{"formula": "amorphous TiO2 with 4.1 OH per nm²", "case": "reaction MoCl5 → MoCl4* + Cl* at a full inhibitor layer of acetylacetone (enol) (bound by Hacac + OH* → C5H7O2* + H2O; 2.0 per nm²), less one molecule per cell,, 1.46 nm² cell", "xc": "rev-vdW-DF2//r²SCAN+rVV10", "remark": "not checked against measurements; one patch of a glass that a learned potential made", "ΔE_rxn (separated reactants → adsorbed products) [eV]": -1.25}
{"formula": "amorphous SiO2 with a surface Si-CH3 density of 4.1 nm⁻²", "case": "etch step (*O)3Si(CH3) + HF(g) + HF(g) → (*O)3SiF + CH4(g) + HF(g) (HF replacing CH3, with a second HF as the proton's relay), Si site with initial Si-O bond lengths of 1.62, 1.64 and 1.67 Å and Si-C of 1.85 Å, cleavage of the 1.85 Å bond, 1.45 nm² surface cell", "xc": "rev-vdW-DF2//r²SCAN+rVV10", "remark": "not checked against measurements; one patch of a glass that a learned potential made; one site of one small amorphous model", "ΔE_ads of the co-adsorbed reactant pair (negative if favorable) [eV]": -0.88}
{"formula": "gas-phase dissociative ionization e⁻ + PO(OMe)2 → P(OMe)2⁺ + O + 2 e⁻", "xc": "B2GP-PLYP-D3(BJ)//ωB97X-D3(BJ)", "remark": "not checked against measurements", "minimum energy thermochemically required for the reaction at 0 K [eV]": 11.75}
{"formula": "gas-phase reaction Ir(iPr-amd)(CO)2 + NH3 → Ir(NH2)(CO)2 + HiPr-amd", "case": "iPr-amd: N,N'-diisopropylacetamidinato", "xc": "transition-state theory on CCSD(T)//PBE0-D3(BJ)", "remark": "not checked against measurements; the saddle lies below the separated products; the barrier from the reactants' complex may be much higher", "log10 of the rate per molecule in s⁻¹ at a co-reactant partial pressure of 100 Pa and 200 °C": -6.8, "log10 of the rate per molecule in s⁻¹ at a co-reactant partial pressure of 100 Pa and 300 °C": -4.1, "log10 of the rate per molecule in s⁻¹ at a co-reactant partial pressure of 100 Pa and 400 °C": -2.1}